Calculated properties

## 1T-HfSe<sub>2</sub> in P-3m1, biaxial ε<sub>∥</sub> = -3%, (0001) plane
rev-vdW-DF2 results
elastic strain energy: 21.52 meV per atom
half-trace of the in-plane stress tensor (compression negative): -4.727 GPa